Computed values

formula	space group	functional	result
TaV2Fe3 intermetallic	P4/mmm	r2SCAN meta-GGA	shortest V–Fe distance 2.51 angstrom; shortest Ta–Fe distance 2.68 angstrom
Cu5ZnAl2 intermetallic	I4/mmm	r2SCAN meta-GGA	shortest Cu–Al distance 2.51 angstrom; closest Cu–Cu contact distance 2.52 angstrom; shortest Cu–Zn distance 2.52 angstrom
Ba2Mg5Ag5	Pmmm	r2SCAN meta-GGA	closest Ag–Ag contact distance 2.87 angstrom; shortest Mg–Ag distance 2.88 angstrom; shortest Ba–Ag distance 3.49 angstrom
Ce2(CN2)NBr	Cmmm	r2SCAN meta-GGA	shortest C–N distance 1.23 angstrom; shortest Ce–N distance 2.32 angstrom; shortest Ce–Br distance 3.24 angstrom
SrAgGa4 intermetallic	Cmcm	r2SCAN meta-GGA	shortest Ag–Ga distance 2.60 angstrom; closest Ga–Ga contact distance 2.64 angstrom; shortest Sr–Ga distance 3.03 angstrom
titanium niobium selenide (TiNb3Se6)	P6322	r2SCAN meta-GGA	shortest Ti–Se distance 2.59 angstrom; shortest Nb–Se distance 2.61 angstrom
Mg5Rh2Ir intermetallic	I4/mmm	r2SCAN meta-GGA	shortest Mg–Ir distance 2.73 angstrom; closest Mg–Mg contact distance 2.73 angstrom; shortest Mg–Rh distance 2.73 angstrom
CaGa intermetallic	Cmcm	r2SCAN meta-GGA	closest Ga–Ga contact distance 2.66 angstrom; shortest Ca–Ga distance 3.13 angstrom